Calculated properties

Formula, Case, Method, Remark, Result
cleavage of the Ga–O bond of [Ga(OH)₃-OSi(OH)₃]⁻ (a cluster model for gallium silicate) by OH⁻ in water, "hydrolytic pathway, 1 M etchant, 3 added explicit waters", PBE0-D3(BJ)/SMD//B3LYP-D4, "this method missed its lab check; continuum solvation is poor at so high a charge; includes the metal's uptake of water; the metal may hold too few waters; forms with a further bridge, which can be much lower, were left out", "Gibbs energy of the reactant complex relative to the separated reactants (25 °C) -5.0 kJ/mol; Gibbs energy of the transition state relative to the separated reactants (Ga-O breaks, 25 °C) 36.0 kJ/mol; Gibbs energy of the product complex relative to the separated reactants (25 °C) 10.8 kJ/mol"
SiO₂(101) surface (α-cristobalite) bearing 4.9 OH/nm² as single silanols, "reaction O-TaCl4* + H2O → O-TaCl3(OH)* + HCl (co-reactant's ligand exchange; following O-H* + TaCl5 → O-TaCl4* + HCl; the grafted Ta is bonded to one O and one OH of the surface), lateral cell area of 1.63 nm²", transition-state theory on r2SCAN+rVV10, this method missed its lab check on barriers; a lower path may exist; the products lie above the transition state, "log10 of the rate of crossing the barrier in s⁻¹ (from the gas at 1 Torr, per free site, 300 °C) 4.7; log10 of the rate of crossing the barrier in s⁻¹ (from the gas at 1 Torr, per free site, 400 °C) 4.4; log10 of the rate constant of crossing the barrier in s⁻¹ (from the adsorbed state, 100 °C) 0.8; log10 of the rate constant of crossing the barrier in s⁻¹ (from the adsorbed state, 200 °C) 3.4; log10 of the rate constant of crossing the barrier in s⁻¹ (from the adsorbed state, 300 °C) 5.1; log10 of the rate constant of crossing the barrier in s⁻¹ (from the adsorbed state, 400 °C) 6.3"
P42/nmc-phase HfO₂ (tetragonal), "in-plane lattice fixed to the polar phase's (011) plane at -3% biaxial strain, most stable orientation of this phase", HSE06 on r2SCAN+rVV10 geometries, "the same calculation in r2SCAN+rVV10 missed its lab check; the tetragonal cell is distorted, and is tetragonal only on average", energy relative to the polar Pca21 film -83.4 meV per formula unit
4H-silicon carbide, "interstitial O complexed with substitutional P on the Si site, 4H polytype, charge +1, C1 symmetry, local vibrational mode: the 2nd highest of 3 found about its light atoms, mostly of atoms other than the defect's O and P, in a phonon gap", HSE06 at r2SCAN's lattice, "its lab check passed, but had no case like this; the defect has a further local mode, which wasn't calculated", harmonic wavenumber 719 cm-1